{"formula": "Th segregant at the coincidence interface between Ir(111) and β-Si3N4(0001)", "case": "most stable site, one solute atom per 1.60 nm², matched at 25:3 surface cells, rotated by 30°, Si3N4 strained by 3.2% and 3.2%", "xc": "r2SCAN", "remark": "an idealized interface, with no sites tried inside the Si3N4", "d_min(Th-N) at the Th solute [Å]": 2.34, "d_min(Th-Ir) at the Th solute [Å]": 2.98, "d_min(Th-Si) at the Th solute [Å]": 2.99, "atoms-in-molecules (AIM) charge of the Th solute atom [e]": 2.30, "Voronoi atomic volume of segregated Th [Å³]": 18.2}